DFT results

When Au6Sn5 in C2/c, no. 15 ((001) biaxial strain, ε = -0.75%) is calculated with PET-OMat-S (machine-learned potential), the ΔE vs. the undeformed cell is 0.409 meV atom⁻¹ and the average in-plane normal stress (+ tensile, − compressive) is -0.355 GPa. When K2VCl3F in Immm, no. 71 (ferromagnetic (001) planes stacked antiferromagnetically) is calculated with DFT (r2SCAN), the magnetic moment per atom is 0.00 μB per atom. When La2Ni4Sb2CN in C2/m, no. 12 is calculated with DFT (r2SCAN), the shortest bond length from N to its first coordination sphere is 1.905 angstrom and the maximum first-shell N–neighbour separation r_max is 1.905 angstrom. When Ba2FePbF6 in P4/mmm, no. 123 is calculated with hybrid DFT (HSE06), the magnetic moment per atom is 0.42 μB per atom. We ran PET-OMat-S (machine-learned potential) on BaMg2Pd in Cmcm, no. 63 and found that its lowest zone-center optical phonon frequency (negative if imaginary) is 56.12 cm^-1. We ran SCAN+rVV10 on Ni5PdGe3 in Amm2, no. 38 (remark: doubtful: it includes the strain energy of another functional's geometry) and found that its E_f is -0.38 eV/atom. When Ca2Sc3O6 in C2/m is calculated with hybrid DFT (HSE06), the density of states N(E) averaged over approximately E_F ± 0.4 eV is 0.217 states/eV per atom. When NbMo3C4 in Fmm2 is calculated with hybrid DFT (HSE06), the calculated energy band gap is 0.00 eV.